{"formula": "hexagonal AsBa3N", "sg": "P6_3/mmc, hexagonal", "case": "temperature: 600, bands: hse06, doping: 19", "xc": "r2SCAN's bands fitted to HSE06's (with spin-orbit coupling)", "band gap of the bands used, in HSE06 with spin-orbit coupling, negative for an overlap [eV]": 1.40}
{"formula": "rhombohedral AsGaSi2", "sg": "R3m, rhombohedral", "xc": "r2SCAN's bands fitted to HSE06's (with spin-orbit coupling)", "band gap of the bands used, in HSE06 with spin-orbit coupling, negative for an overlap [eV]": 0.42}
{"formula": "tetragonal ordered TlIn1.5Ga1.5Te7", "sg": "I-4, tetragonal", "case": "temperature: 600, bands: hse06, doping: 19", "xc": "r2SCAN's bands fitted to HSE06's (with spin-orbit coupling)", "band gap of the bands used, in HSE06 with spin-orbit coupling, negative for an overlap [eV]": 1.27}
{"formula": "rhombohedral intermetallic Ca7Sn2Bi2", "sg": "R-3m, rhombohedral", "case": "temperature: 900, bands: hse06, doping: 19", "xc": "r2SCAN's bands fitted to HSE06's (with spin-orbit coupling)", "band gap of the bands used, in HSE06 with spin-orbit coupling, negative for an overlap [eV]": 0.93}
{"formula": "tetragonal Al2Au3CuGa2Te8", "sg": "P-4, tetragonal", "case": "temperature: 900, bands: hse06, doping: 19", "xc": "r2SCAN's bands fitted to HSE06's (with spin-orbit coupling)", "band gap of the bands used, in HSE06 with spin-orbit coupling, negative for an overlap [eV]": 0.76}
{"formula": "β-lithium nitride", "case": "temperature: 600, bands: hse06, doping: 21", "xc": "r2SCAN's bands fitted to HSE06's (with spin-orbit coupling)", "band gap of the bands used, in HSE06 with spin-orbit coupling, negative for an overlap [eV]": 2.27}
{"formula": "tetragonal Ba3OSi", "sg": "I4/mcm, tetragonal", "case": "temperature: 300, bands: hse06, doping: 20", "xc": "r2SCAN's bands fitted to HSE06's (with spin-orbit coupling)", "band gap of the bands used, in HSE06 with spin-orbit coupling, negative for an overlap [eV]": 0.42}
{"formula": "monoclinic Cs3GeTe3", "sg": "C2/c, monoclinic", "xc": "r2SCAN's bands fitted to HSE06's (with spin-orbit coupling)", "band gap of the bands used, in HSE06 with spin-orbit coupling, negative for an overlap [eV]": 1.80}